{"formula": "Li6CoB4O10", "sg": "P-1", "xc": "PBE+U", "magnetic moment [Bohr magnetons per atom]": 0.14}
{"formula": "SrRuO3", "sg": "I4/mcm", "case": "at 5 GPa", "xc": "DFT-PBE", "remark": "doubtful: the run may have ended in a false, metastable or unconverged electronic or spin state", "magnetic moment [Bohr magnetons per atom]": 0.00, "measured": "SrRuO3 (GdFeO3-type orthorhombic perovskite, Pnma) at ambient pressure: saturation moment per atom 0.32 μB (approximate)"}
{"formula": "FeNi6Al", "sg": "P4/mmm", "xc": "DFT-PBE", "magnetic moment [Bohr magnetons per atom]": 0.68}
{"formula": "TaNiAl2", "sg": "I4/mmm", "case": "on the lattice of TaNiGa2", "xc": "PW91", "magnetic moment [Bohr magnetons per atom]": 0.00}
{"formula": "AuFeOTe", "sg": "Cmme", "case": "(001)-plane biaxial strain: -2.25%", "xc": "DFT-PBE", "magnetic moment [Bohr magnetons per atom]": 0.00}
{"formula": "Mn2Ag4GaSn", "sg": "R-3m", "xc": "WC", "magnetic moment [Bohr magnetons per atom]": 1.04}
{"formula": "VNbO4", "sg": "Cmmm", "xc": "DFT (r2SCAN)", "magnetic moment [Bohr magnetons per atom]": 0.32}
{"formula": "VO2", "sg": "Pmc21", "case": "(001)-plane biaxial strain: +1.5%", "xc": "DFT (LDA)", "remark": "not the ground state", "magnetic moment [Bohr magnetons per atom]": 0.00}